Computed values

| Compound | System | Functional | Remark | Surface stress along the cell's 5.06 Å edge (positive if tensile) [N/m] | Surface stress perpendicular to the cell's 5.06 Å edge (positive if tensile) [N/m] | Magnitude of the shear surface stress along the cell's 5.06 Å edge [N/m] |
|---|---|---|---|---|---|---|
| a free-standing (112) film of 8 cation layers cut from tetragonal (P42/nmc) Hf0.5Zr0.5O2 | indexed on a 3.6 × 3.6 × 5.2 Å cell, Hf and Zr in alternate planes, with 3 × (O added as a peroxide) on each face per 37 Å² cell | r²SCAN+rVV10 | not checked against measurements | -1.22 | 3.49 | 0.25 |